First-principles data

Formula	Symmetry	Theory	Result
C20H12FeN8Pt	P-1	r2SCAN+rVV10	field gradient Vzz (Fe) -2.31 ×10²¹ V/m²; field gradient's asymmetry (Fe) 0.23
Ir₂La₃	R3̄c	r²SCAN	field gradient Vzz (La) 7.62 ×10²¹ V/m²; field gradient's asymmetry (La) 0.55; quadrupole coupling size (La) 38.0 MHz; highest NQR line (La) 7.87 MHz
Se₂Ta	Fmm2	r2SCAN+rVV10	field gradient Vzz (Ta) -18.0 ×10²¹ V/m²; field gradient's asymmetry (Ta) 0.08; quadrupole coupling size (Ta) 1378 MHz; highest NQR line (Ta) 295 MHz; field gradient Vzz (Se) -6.25 ×10²¹ V/m²; field gradient's asymmetry (Se) 0.08
Ga₂Ni₂Pd	P4/mbm	r²SCAN	field gradient Vzz (Ni) -0.57 ×10²¹ V/m²; field gradient's asymmetry (Ni) 0.97; quadrupole coupling size (Ni) 2.24 MHz; highest NQR line (Ni) 1.28 MHz; field gradient Vzz (Pd) -3.53 ×10²¹ V/m²; field gradient's asymmetry (Pd) 0.00
AgGa₃Mg₆	P2₁/m	r²SCAN	field gradient Vzz (Ag) 2.84 ×10²¹ V/m²; field gradient's asymmetry (Ag) 0.18
AgAlCu	C2/m	r²SCAN	field gradient Vzz (Cu) -2.64 ×10²¹ V/m²; field gradient's asymmetry (Cu) 0.53; quadrupole coupling size (Cu) 14.1 MHz; highest NQR line (Cu) 7.35 MHz; field gradient Vzz (Ag) -1.58 ×10²¹ V/m²; field gradient's asymmetry (Ag) 0.90
BaGe₃O₁₀Y₂	P2₁/m	r²SCAN	field gradient Vzz (Ba) 14.3 ×10²¹ V/m²; field gradient's asymmetry (Ba) 0.52; quadrupole coupling size (Ba) 81.6 MHz; highest NQR line (Ba) 42.6 MHz; field gradient Vzz (Y) 7.40 ×10²¹ V/m²; field gradient's asymmetry (Y) 0.66
AlKO₅W	C2/c	r²SCAN	field gradient Vzz (K) 3.52 ×10²¹ V/m²; field gradient's asymmetry (K) 0.34; quadrupole coupling size (K) 5.14 MHz; highest NQR line (K) 2.62 MHz; field gradient Vzz (Al) -0.86 ×10²¹ V/m²; field gradient's asymmetry (Al) 0.97
Pu3O5N	C2/c	r2SCAN+U	field gradient Vzz (N) -1.73 ×10²¹ V/m²; field gradient's asymmetry (N) 0.38; quadrupole coupling size (N) 0.854 MHz; highest NQR line (N) 0.722 MHz
I₃Pr₃Pt	I4₁32	r2SCAN+rVV10	field gradient Vzz (I) 7.03 ×10²¹ V/m²; field gradient's asymmetry (I) 0.49; quadrupole coupling size (I) 117 MHz; highest NQR line (I) 33.7 MHz
AsCa₂FeO₆	P4mm	r2SCAN+U	field gradient Vzz (Ca) 1.40 ×10²¹ V/m²; field gradient's asymmetry (Ca) 0.64; quadrupole coupling size (Ca) 1.38 MHz; highest NQR line (Ca) 0.283 MHz; field gradient Vzz (Fe) -2.22 ×10²¹ V/m²; field gradient's asymmetry (Fe) 0.00
InMg₂Pt₂	P4/mbm	r²SCAN	field gradient Vzz (Mg) -1.34 ×10²¹ V/m²; field gradient's asymmetry (Mg) 1; quadrupole coupling size (Mg) 6.46 MHz; highest NQR line (Mg) 1.71 MHz; field gradient Vzz (In) 14.7 ×10²¹ V/m²; field gradient's asymmetry (In) 0.00
LiNaPo	P4/nmm	r2SCAN+rVV10	field gradient Vzz (Na) 0.106 ×10²¹ V/m²; field gradient's asymmetry (Na) 0.00; quadrupole coupling size (Na) 0.266 MHz; highest NQR line (Na) 0.133 MHz; field gradient Vzz (Li) -0.008 ×10²¹ V/m²; field gradient's asymmetry (Li) 0.00
C₁₅H₉F₅N₂O	P1̄	r2SCAN+rVV10	field gradient Vzz (O) 16.8 ×10²¹ V/m²; field gradient's asymmetry (O) 0.62; quadrupole coupling size (O) 10.4 MHz; highest NQR line (O) 2.94 MHz
LaPPd₂Si	I4mm	r²SCAN	field gradient Vzz (P) 3.81 ×10²¹ V/m²; field gradient's asymmetry (P) 0.00
Ag₄CaIn₄	I4/m	r²SCAN	field gradient Vzz (In) -5.22 ×10²¹ V/m²; field gradient's asymmetry (In) 0.58; quadrupole coupling size (In) 97.4 MHz; highest NQR line (In) 15.8 MHz
InPd₁₄Zr	P4/mmm	r²SCAN	field gradient Vzz (Zr) -2.27 ×10²¹ V/m²; field gradient's asymmetry (Zr) 0.00; quadrupole coupling size (Zr) 9.65 MHz; highest NQR line (Zr) 2.89 MHz; field gradient Vzz (In) -0.85 ×10²¹ V/m²; field gradient's asymmetry (In) 0.00
In₂La₅Sn₂	Cmce	r²SCAN	field gradient Vzz (In) 11.0 ×10²¹ V/m²; field gradient's asymmetry (In) 0.20; quadrupole coupling size (In) 204 MHz; highest NQR line (In) 34.0 MHz; field gradient Vzz (Sn) 15.3 ×10²¹ V/m²; field gradient's asymmetry (Sn) 0.17
Ag₂BaF₈Ti	P2/m	r²SCAN	field gradient Vzz (Ti) 3.14 ×10²¹ V/m²; field gradient's asymmetry (Ti) 0.50; quadrupole coupling size (Ti) 18.8 MHz; highest NQR line (Ti) 3.92 MHz
Na2CuHgBr6	P1	r2SCAN+U+rVV10	field gradient Vzz (Cu) -9.44 ×10²¹ V/m²; field gradient's asymmetry (Cu) 0.02; quadrupole coupling size (Cu) 50.2 MHz; highest NQR line (Cu) 25.1 MHz
Ag₃Ga₄La₂Zn	P4̄m2	r²SCAN	field gradient Vzz (La) 5.82 ×10²¹ V/m²; field gradient's asymmetry (La) 0.25; quadrupole coupling size (La) 29.0 MHz; highest NQR line (La) 6.17 MHz; field gradient Vzz (Zn) -2.36 ×10²¹ V/m²; field gradient's asymmetry (Zn) 0.00
F₈Fr₃Po	I4̄2m	r²SCAN	field gradient Vzz (Po) -7.81 ×10²¹ V/m²; field gradient's asymmetry (Po) 0.00
CNbV	P3m1	r²SCAN	field gradient Vzz (Nb) 0.04 ×10²¹ V/m²; field gradient Vzz (V) -2.94 ×10²¹ V/m²; field gradient's asymmetry (V) 0.00; quadrupole coupling size (V) 3.70 MHz; highest NQR line (V) 0.793 MHz; field gradient Vzz (C) 0.10 ×10²¹ V/m²
BaLa₂O₅V	Immm	r2SCAN+U	field gradient Vzz (Ba) 11.7 ×10²¹ V/m²; field gradient's asymmetry (Ba) 0.40; quadrupole coupling size (Ba) 66.9 MHz; highest NQR line (Ba) 34.3 MHz; field gradient Vzz (La) -14.4 ×10²¹ V/m²; field gradient's asymmetry (La) 0.24
O₆RhSr₄	R3̄c	r²SCAN	field gradient Vzz (Rh) -16.4 ×10²¹ V/m²; field gradient's asymmetry (Rh) 0.36; field gradient Vzz (O) 9.83 ×10²¹ V/m²; field gradient's asymmetry (O) 0.16; quadrupole coupling size (O) 6.08 MHz; highest NQR line (O) 1.82 MHz
CNiTa₃	Cmcm	r²SCAN	field gradient Vzz (Ni) -6.43 ×10²¹ V/m²; field gradient's asymmetry (Ni) 0.40; quadrupole coupling size (Ni) 25.2 MHz; highest NQR line (Ni) 12.9 MHz; field gradient Vzz (C) 0.16 ×10²¹ V/m²; field gradient's asymmetry (C) 0.88
Ti4Mo3Zn	Pmmm	r²SCAN	field gradient Vzz (Zn) 3.09 ×10²¹ V/m²; field gradient's asymmetry (Zn) 0.41; quadrupole coupling size (Zn) 9.11 MHz; highest NQR line (Zn) 2.65 MHz
Ca2LuSbO6	R-3	r²SCAN	field gradient Vzz (O) 7.00 ×10²¹ V/m²; field gradient's asymmetry (O) 0.26; quadrupole coupling size (O) 4.34 MHz; highest NQR line (O) 1.28 MHz
Al₂Ba₃Pd₇	R3̄m	r²SCAN	field gradient Vzz (Al) -2.76 ×10²¹ V/m²; field gradient's asymmetry (Al) 0.00; quadrupole coupling size (Al) 9.78 MHz; highest NQR line (Al) 2.93 MHz
GaHf₂Mn₂	P4/mbm	r²SCAN	field gradient Vzz (Hf) -14.8 ×10²¹ V/m²; field gradient's asymmetry (Hf) 0.60; quadrupole coupling size (Hf) 1205 MHz; highest NQR line (Hf) 248 MHz; field gradient Vzz (Mn) 1.77 ×10²¹ V/m²; field gradient's asymmetry (Mn) 0.31
InRh₂Y₂	C2/c	r²SCAN	field gradient Vzz (Y) 4.99 ×10²¹ V/m²; field gradient's asymmetry (Y) 0.86; field gradient Vzz (Rh) 9.36 ×10²¹ V/m²; field gradient's asymmetry (Rh) 0.89; field gradient Vzz (In) -11.8 ×10²¹ V/m²; field gradient's asymmetry (In) 0.02
Ag₂BiSbSr₂	P6̄m2	r2SCAN+rVV10	field gradient Vzz (Sr) 0.32 ×10²¹ V/m²; field gradient's asymmetry (Sr) 0.00; quadrupole coupling size (Sr) 2.32 MHz; highest NQR line (Sr) 0.387 MHz; field gradient Vzz (Bi) -27.2 ×10²¹ V/m²; field gradient's asymmetry (Bi) 0.00